Calculated properties

CdSe (Fm-3m, cubic) by GGA-PBEsol (remark: doubtful) => density of states within about 0.2 eV of the Fermi energy 0.195 states/eV per atom
AgAuCuBi (P3m1) by r²SCAN => density of states within about 0.2 eV of the Fermi energy 0.395 states/eV per atom, mean Fermi velocity ⟨v_F⟩ 8.084 10⁵ m/s
ordered Ta0.25Nb0.75N (R-3m, rhombohedral), at 2 GPa by revTPSS => density of states within about 0.2 eV of the Fermi energy 0.433 states/eV per atom
InBAsSb (Pmm2) by r²SCAN => density of states within about 0.2 eV of the Fermi energy 0.429 states/eV per atom, mean Fermi velocity ⟨v_F⟩ 6.612 10⁵ m/s
zinc blende GaBi (F-43m, cubic) by GGA-PBE => density of states within about 0.2 eV of the Fermi energy 0.121 states/eV per atom
PtPdSi2 (Pmc2_1, orthorhombic), ε = +1.5% along [010], all other strain components zero by LAK => density of states within about 0.2 eV of the Fermi energy 0.241 states/eV per atom
ZrPdAuIn (P4mm, tetragonal) by GGA-PBEsol => density of states within about 0.2 eV of the Fermi energy 0.455 states/eV per atom, mean Fermi velocity ⟨v_F⟩ 5.176 10⁵ m/s
AuCuSn8 (C222, orthorhombic), uniaxial strain ∥ [100]: +1% by GGA-PBEsol (remark: doubtful) => density of states within about 0.2 eV of the Fermi energy 0.464 states/eV per atom